Within r2SCAN, delta′-O3SiSr is found to have a formation energy of -3.2 eV/atom. When O3SiSr (C2/c) is measured, the formation enthalpy is -1633.9 kJ/mol (298 K).
F6Rb3Y (I4/mmm, No. 139) was studied in HSE06, where its theoretical least direct gap equals 7.00 eV and its theoretical band gap with spin-orbit coupling equals 6.97 eV.
Within r2SCAN, Cr4CuGaSe8 (F-43m, No. 216) is found to have a formation energy of -0.8 eV/atom.
Within r2SCAN, the (001) surface of LiCuGe (P4/nmm) is found to have a surface energy of 0.4 J/m2.